DFT results

- periclase (magnesium oxide), sodium–hydrogen complex (Na_Mg–H_i), global-minimum configuration found for each charge state: DD-r2SCAN (remark: not checked against measurements) defect relaxation volume for q = 0 7.7 Å3, lowest (most negative or least positive) strain derivative of the formation energy among defect orientations, (001) biaxial tension, q = 0 -130 meV/%, maximum dE_f/dε over defect orientations for biaxial tensile strain in the (001) plane, charge state 0 -117 meV/%, strain sensitivity of the defect formation energy under [110] uniaxial tensile stress, signed minimum over orientations (q = 0) -76 meV/%, strain derivative of the defect formation energy for uniaxial stress along [110] (tensile strain positive), charge state 0, maximum over defect orientations -34 meV/%